BaSrCu2Ga2 [P-3m1] was studied in DFT (PBEsol) (remark: doubtful), where its free-carrier plasma energy in the c direction equals 3.494 eV.
HfPdNi2Ge2 [P4mm] (+1% biaxial strain in the (001) plane) was studied in DFT (PBEsol) (remark: doubtful), where its free-carrier plasma energy in the c direction equals 2.778 eV.
Within DFT (PBEsol), NbNi2Al [P4/mmm] (remark: doubtful) is found to have a free-carrier plasma energy in the c direction of 4.919 eV.
Ca2PdAgP2 [P-6m2] was studied in DFT (PBEsol) (remark: doubtful: two programs disagree under PBEsol), where its free-carrier plasma energy in the c direction equals 0.300 eV and its ρ0λ along c equals 1175 10⁻¹⁶ Ω m².
BaSrAg2Ga2 [P-3m1] was studied in r2SCAN meta-GGA (remark: doubtful), where its free-carrier plasma energy in the c direction equals 2.915 eV.
Within DFT (PBEsol), RhAl5 [P-62m] (remark: doubtful) is found to have a free-carrier plasma energy in the c direction of 4.887 eV.